We ran r2SCAN on the (100) surface of Ca2Mg2Hf3ZrO12 (P41) and found that its VBM depth below vacuum is 5.10 eV. We ran r2SCAN on the (112̄0) surface of β-tridymite silica (P6₃/mmc) and found that its VBM depth below vacuum is 8.69 eV. Experimentally, SiO2 (amorphous) has an ionisation energy of 9.4 eV. We ran r2SCAN on the (0 0 1) surface of HgZnSnO₄ (P4₁22) and found that its VBM depth below vacuum is 6.15 eV. We ran r2SCAN on the (1 1 0) surface of Mg₂ZnSeS₂ (Cmc2₁) and found that its VBM depth below vacuum is 6.65 eV. We ran r2SCAN on the (0 0 1) surface of Ta₅N₈F (C2/m) and found that its VBM depth below vacuum is 7.64 eV. We ran r2SCAN on the (112) surface of LaYScAlO6 (P-1) and found that its VBM depth below vacuum is 6.17 eV. When the (001) surface of Ta2N3Cl (Fmmm) is calculated with r2SCAN, the VBM depth below vacuum is 6.83 eV. We ran r2SCAN on the (100) surface of Na3CuTa4O12 (P42/nmc) and found that its VBM depth below vacuum is 3.75 eV. We ran r2SCAN on the (2 0 1) surface of Sr₂BeSi₂O₇ (P4̄2₁m) and found that its VBM depth below vacuum is 5.66 eV.